| crystal | symmetry | system | functional | remark | result |
|---|---|---|---|---|---|
| UPb2 | Cmmm, no. 65 | - | DFT-LDA | - | electronic density of states near the Fermi level (within about 0.2 eV) 2.390 states/eV per atom; spin polarization near the Fermi level 69.36 %; maximum site-projected spin moment 2.317 Bohr magnetons |
| HfPd8 | I4/mmm, no. 139 | ε_[001] = +2%, uniaxial | AM05 | - | electronic density of states near the Fermi level (within about 0.2 eV) 0.994 states/eV per atom |
| VAg3 | I4/mmm, no. 139 | - | r²SCAN | not the ground state | electronic density of states near the Fermi level (within about 0.2 eV) 0.754 states/eV per atom; Fermi velocity averaged over the Fermi surface 3.087 10⁵ m/s; spin polarization near the Fermi level 46.18 %; maximum site-projected spin moment 2.864 Bohr magnetons; m_L (most magnetic element) -0.034 Bohr magnetons |
| Ni3Sn4 | C2/m, no. 12 | +3% [001]/[010] shear strain | HSE | - | electronic density of states near the Fermi level (within about 0.2 eV) 0.310 states/eV per atom |
| TiAu2Ga | P4/mmm, no. 123 | - | GGA-PBEsol | - | electronic density of states near the Fermi level (within about 0.2 eV) 0.693 states/eV per atom; Fermi velocity averaged over the Fermi surface 4.707 10⁵ m/s; spin polarization near the Fermi level -2.82 %; second-order elastic constant C11 158.2 GPa; second-order elastic constant C12 104.3 GPa; second-order elastic constant C13 116.6 GPa |
| Fe3Al2Ge | P-3m1, no. 164 | - | GGA-PBEsol | - | electronic density of states near the Fermi level (within about 0.2 eV) 0.922 states/eV per atom; spin polarization near the Fermi level -44.10 %; maximum site-projected spin moment 0.406 Bohr magnetons; magnetocrystalline anisotropy energy E_MCA (positive favors an easy axis) 0.000 meV atom⁻¹; magnetocrystalline anisotropy constant K (K > 0 for an easy axis) 0.006 MJ/m³; m_L (most magnetic element) 0.020 Bohr magnetons |
| Ru4CoAl5 | P4/mmm, no. 123 | - | GGA-PBEsol | - | electronic density of states near the Fermi level (within about 0.2 eV) 0.707 states/eV per atom |
| MnNiSi | P6_3/mmc, no. 194 | - | PBEsol+SOC | - | electronic density of states near the Fermi level (within about 0.2 eV) 0.599 states/eV per atom; maximum site-projected spin moment 2.272 Bohr magnetons; max. abs. orbital moment on a single atom 0.011 Bohr magnetons |
| HgInPTe | R3m, no. 160 | - | r²SCAN | - | electronic density of states near the Fermi level (within about 0.2 eV) 0.028 states/eV per atom; Voigt–Reuss–Hill shear modulus 20.76 GPa; E_VRH 54.95 GPa; second-order elastic constant C11 82.76 GPa; second-order elastic constant C12 33.77 GPa; second-order elastic constant C13 33.59 GPa |
| Cu2InBO4 | I-4, no. 82 | - | r²SCAN | - | electronic density of states near the Fermi level (within about 0.2 eV) 0.461 states/eV per atom |
| Ir3B2 | Imma, no. 74 | ε_[001] = -0.5%, uniaxial | GGA-PBEsol | - | electronic density of states near the Fermi level (within about 0.2 eV) 0.356 states/eV per atom; strain energy 0.453 meV atom⁻¹; uniaxial stress σ (positive in tension) -2.285 GPa |
| Sc2SeTe2 | R-3m, no. 166 | - | DFT-LDA | - | electronic density of states near the Fermi level (within about 0.2 eV) 0.172 states/eV per atom |
| L12 TiPt3 | Pm-3m, no. 221 | ε_[110] = -3%, uniaxial | WC | doubtful | electronic density of states near the Fermi level (within about 0.2 eV) 0.485 states/eV per atom |
| niobium gallium carbide MAX phase | - | ε_[0001] = +0.5%, uniaxial | r²SCAN | - | electronic density of states near the Fermi level (within about 0.2 eV) 0.416 states/eV per atom; strain energy 0.199 meV atom⁻¹; uniaxial stress σ (positive in tension) 1.004 GPa |
| TaW2Al5 | P4/mmm | - | HSE12s | - | electronic density of states near the Fermi level (within about 0.2 eV) 0.422 states/eV per atom |
| YFe2GeP | I4mm, no. 107 | ε_[110] = -1.2%, uniaxial | DFT-LDA | - | electronic density of states near the Fermi level (within about 0.2 eV) 0.594 states/eV per atom |
| Ir2CuAl4 | R-3m, no. 166 | - | r²SCAN | - | electronic density of states near the Fermi level (within about 0.2 eV) 0.235 states/eV per atom |
| CdRuNi2C | P4/mmm, no. 123 | ε_[100] = +3%, uniaxial | r²SCAN | - | electronic density of states near the Fermi level (within about 0.2 eV) 0.399 states/eV per atom; strain energy 7.588 meV atom⁻¹; uniaxial stress σ (positive in tension) 6.541 GPa |
| PdV2Se6 | C2/m, no. 12 | - | optPBE-vdW | - | electronic density of states near the Fermi level (within about 0.2 eV) 0.688 states/eV per atom |
| BaPdSiGe2 | I4mm | +2.25% biaxial strain in the (001) plane | v2-sregTM | - | electronic density of states near the Fermi level (within about 0.2 eV) 0.400 states/eV per atom |
| MnRhNiAl | Pmmm | on the lattice of MnRhNiGa | GGA-PBEsol | - | electronic density of states near the Fermi level (within about 0.2 eV) 0.384 states/eV per atom; Fermi velocity averaged over the Fermi surface 4.488 10⁵ m/s; spin polarization near the Fermi level 6.61 %; maximum site-projected spin moment 3.461 Bohr magnetons; magnetocrystalline anisotropy energy E_MCA (positive favors an easy axis) -0.102 meV atom⁻¹; magnetocrystalline anisotropy constant K (K > 0 for an easy axis) -1.290 MJ/m³ |
| Zr2GeAs3 | P-4m2 | - | GGA-PBEsol | - | electronic density of states near the Fermi level (within about 0.2 eV) 0.324 states/eV per atom; Voigt–Reuss–Hill shear modulus 53.89 GPa; E_VRH 140.7 GPa; second-order elastic constant C11 201.8 GPa; second-order elastic constant C12 91.44 GPa; second-order elastic constant C13 65.69 GPa |
| Hf5C4O | Immm, no. 71 | - | HSE | - | electronic density of states near the Fermi level (within about 0.2 eV) 0.142 states/eV per atom |
| NdCuIn3 | I4mm | - | GGA-PBEsol | - | electronic density of states near the Fermi level (within about 0.2 eV) 1.521 states/eV per atom; spin polarization near the Fermi level 75.96 %; maximum site-projected spin moment 3.163 Bohr magnetons |